| Compound | Space group | Functional | Atomic volume [Å^3/atom] |
|---|---|---|---|
| ZrTa3Si2Ge2Te4 | Fmm2, #42 | rVV10 | 23 |